Calculated properties

r2SCAN meta-GGA gives ZrVN2 in P3m1 (on the lattice of NbVN2) a computed E_gap of 0.00 eV.
PBEsol0 predicts that Ti2PbSiO8 in P3m1 (at 2 GPa) has a computed E_gap of 4.21 eV.
HSE06 hybrid DFT gives scandium nitride (ScN) in P63mc (on the lattice of GaN) a computed E_gap of 4.15 eV. In experiments on unstrained ScN (Fm-3m), the band gap is 0.9 eV.
GGA-PBE predicts that Au3Na3Sb2 in R-3m has a computed E_gap of 0.00 eV.